Computed values

crystal  symmetry  system  functional  MLIP adsorption energy of H₂O at the MLIP-relaxed geometry, without DFT relaxation [eV]
K₂HgO₂  I4/mmm  (110) surface plane  learned potential, on a structure that it relaxed and DFT didn't  -0.70